DFT results

With TASK, we obtain for an O vacancy near the interface of amorphous ZrO2 on amorphous Al2O3 (0.1 Å into the amorphous Al2O3 from interface 1, at a site bonded to 1 Al + 2 Zr) (remark: one site in one model; the glass itself may hold the carrier; the defect moves or rebonds away from this site; a lower structure may be missing; the same calculation in HSE06 missed its lab check) an Et − Ev (+2/+1), a-ZrO2 of 4.01 eV.
Calculations on interstitial hydrogen near the interface between amorphous ZrO2 and the underlying amorphous SiO2 (amorphous SiO2 layer, 1.3 Å away from interface 1, bonded to 1 oxygen when the charge is +1 and to 1 silicon when it is -1) with HSE06 (remark: one site in one model; one charge is only metastable; the H stays a proton, with its electrons on the stack's own atoms; this method missed its lab check) yield an Et − Ev (+1/0), a-ZrO2 of 5.23 eV, a separation between the amorphous ZrO2 conduction-band edge and the +1/0 trap level, EC − Et of -0.16 eV, an Et − Ev (+1/0), a-SiO2 of 6.00 eV and a separation between the amorphous SiO2 conduction-band edge and the +1/0 trap level, EC − Et of 1.48 eV.